- Cs3 F7 Ti1 [P4/mbm], electron carriers: r2SCAN + spin-orbit coupling (remark: The electrons are so heavy that they may hop rather than move in bands, which the calculation assumes) Seebeck coefficient (1e+18 cm⁻³ doping, 300 K) -833 uV/K, Seebeck coefficient (1e+19 cm⁻³ doping, 300 K) -634 uV/K, Seebeck coefficient (1e+20 cm⁻³ doping, 300 K) -436 uV/K, Seebeck coefficient (1e+21 cm⁻³ doping, 300 K) -236 uV/K